Calculated properties

DFT (PBEsol) predicts that full-Heusler VRu₂Si (at 7.5 GPa) (remark: not the ground state) has a volume of 12.3 Å³/atom.
r2SCAN+SOC predicts that Ti5Ir in Cmmm has a theoretical band gap of 0.00 eV.